DFT results

LDA run on ordered CdS0.625Se0.375 (Pm, no. 6), +1% uniaxial strain along [001] finished: distance from selenium to the furthest atom in its first coordination sphere = 2.616 angstrom, average lateral strain = -0.373 %
optB86b-vdW run on CoPdNi2Ge4 (Pm, no. 6) finished: DOS within ~0.2 eV of EF = 0.312 states/eV per atom
PBE+D3(BJ) run on Cu4SbAs (P4mm) (remark: doubtful: it includes the strain energy of another functional's geometry) finished: formation energy from the elements = 0.04 eV atom⁻¹
PET-OMat-S (machine-learned potential) run on CdCoSe2 (R3m, no. 160) finished: GH = 16.98 GPa, Young's modulus E in the Hill approximation = 45.76 GPa, elastic stiffness coefficient c11 = 73.87 GPa, elastic stiffness coefficient c12 = 36.80 GPa, elastic stiffness coefficient c13 = 36.22 GPa, elastic stiffness coefficient c33 = 84.62 GPa